Calculated properties

Compound  Symmetry  System  Functional  Remark  Result
amorphous In-Ga-Zn oxide (In:Ga:Zn = 1:3:6)  -  Zn atom (bonded to 3 O; 1.44 Å from the defect) at an O vacancy with one H 4.2 Å away (charge -1; as H on metal; the missing O was bonded to 1 Ga and 3 Zn; the metals nearest to the vacant site are Zn at 1.4 Å, Zn at 1.4 Å, Zn at 1.6 Å, Zn at 3.4 Å and Zn at 3.4 Å)  HSE06 on r2SCAN geometries  such values missed their lab check; a learned potential made the glass; metals trap two of the electrons, and in HSE06 such forms are almost never as stable as charge +1  ⁶⁷Zn C_Q 22.1 MHz
HfN(100) surface carrying 29.4 adsorbed fluorine atoms per nm², with no adsorbates beforehand  -  0.81 nm² surface cell  r2SCAN+rVV10  a rebuilt layer, which a real surface needn't reach; from a provisional projection; the slab may be too thin  pre-modification mean ICOHP of the back bonds to N that survive, at surface Hf that becomes bonded to 3 added F -3.83 eV; average Hf-N back-bond ICOHP after surface modification (unbroken bonds, surface Hf with 3 added F) -4.32 eV
exchange reaction CrO2Cl2(g) + AlH(CH3)2(g) → CrH(O)2Cl(g) + Al(CH3)2Cl(g)  -  -  PW6B95-D3(BJ) on a saddle from the learned potential OrbMol-v2  not checked against measurements; DFT didn't confirm this saddle  transition-state energy without ZPE or thermal corrections vs. the free reactants (singlet route, step 2 of 2) -104.8 kJ/mol
amorphous In-Ga oxide (In:Ga = 1:5)  -  O atom (bonded to 3 Ga; 3.00 Å from the defect) at an O vacancy holding two H (charge +2; as one H on metal and a hydroxyl; the missing O was bonded to 3 Ga; nearest metals Ga at 1.8 Å, Ga at 2.1 Å, Ga at 2.1 Å, Ga at 3.1 Å and Ga at 3.6 Å)  r2SCAN meta-GGA  not checked against measurements; a learned potential made the glass; without the cell's charged background, about 0.2 eV higher per unit of positive charge; with the core hole its sign may differ  O 1s BE shift (initial state only) vs. mean O BE of the defect-free film -0.09 eV; initial-state oxygen 1s core-electron binding energy minus that of the same atom without the defect -0.08 eV
rutile SnO2  P42/mnm  Ga on Sn's site next to N on O's site, charge -1, spin 1/2, about C2v symmetry, nucleus: O with 3 Sn at 2.06 to 2.08 Å, 2.97 Å from the atom with the most spin, mean of 4 alike  r2SCAN on HSE06 geometries  -  ¹⁷O NQCC 6.24 MHz; Voronoi atomic spin population ρ 0.012 electrons
near-interfacial B_i defect in an a-Al2O3/a-InGaZn4O7 stack  -  d = 1.2 Å from interface 1 into a-InGaZn4O7, bonding: 3 O (q = +3), 3 O (q = +1)  HISS  one site in one model; includes a wider rearrangement of the stack; not converged with the cell's size; its depth differs with its charge; the same calculation in HSE06 missed its lab check  U_eff (q = +2) -3.40 eV
molybdenum monocarbide (MoC)  P-6m2  vacancy-mediated Sn diffusion, C-site substitutional–vacancy pair, vacancy also on the C site  optB86b-vdW on r2SCAN geometries  not checked against measurements  solute–vacancy binding enthalpy at 0 K (positive when the pair is bound) 0.36 eV
HZO (HfZrO4)  Pc  Y_Hf–La_Zr pair, polar orthorhombic phase, Hf and Zr in alternate (001) planes, charge 0, atom: O with 1 Hf at 2.06 Å, 1 Zr at 2.15 Å, 1 La at 2.27 Å and 1 Y at 2.29 Å, 2.3 Å from the defect  r2SCAN ΔSCF  such values missed their lab check  oxygen 1s core-electron binding energy minus its value at the same site in the defect-free lattice -0.38 eV; O 1s binding energy minus its site-averaged value in the defect-free lattice -0.16 eV; O 1s BE shift due to initial-state effects, relative to the same lattice site in the pristine bulk -0.43 eV; screening contribution to the O 1s binding-energy shift with respect to the corresponding site in the pristine crystal 0.05 eV
HfO2 with the monoclinic P21/c structure, Gd acceptors on 6.25% of the cation sublattice, O-site vacancies (1.56%) providing charge compensation  -  epitaxially strained to the (111) plane of the polar phase at -2% biaxial strain, in its own lowest-energy orientation, single Hf30Gd2O63 SQS  r2SCAN meta-GGA  not checked against measurements; the monoclinic phase is strongly distorted  ΔE vs. polar Pca21 film -11.1 meV per formula unit
Sb monomer on Al(110)  -  -  RPBE  not checked against measurements  ΔE_ads from the free atom (negative = exothermic) -3.222 eV
a free-standing (001) film of 6 cation layers cut from polar orthorhombic (Pca21) ZrO2  -  polar axis c, in-plane lattice relaxed, with areas as cut, with 1 × (OH⁻ added on the positive face and H⁺ added on the negative face) per 27 Å² cell  LDA on r2SCAN+rVV10 geometries  not checked against measurements; rough, as the bare film leaves this phase  E_ads per charge pair put on the faces of the bare film by taking up H2O (negative if favourable) 0.149 eV
(101)-oriented alpha-cristobalite SiO2 with 4.9 Q3 Si-OH surface sites per nm²  -  band of the Hf-Cl stretch of Cl bonded to Hf (the higher in wavenumber of 2 such; one mode per cell) at the reacting site after the step Ta-O-H* + HfCl4 → Ta-O-HfCl3* + HCl (earlier: TaCl5 binds at O-H and loses Cl as HCl, then H2O replaces the grafted group's Cl with OH, releasing HCl (four times)), cell area 1.6 nm²  GGA-PBEsol  not checked against measurements; the product may have lower forms; less sure, as it couples to atoms that were held; rough, from few k-points  IR band intensity per simulation cell (sum over both field directions parallel to the surface) 15 km/mol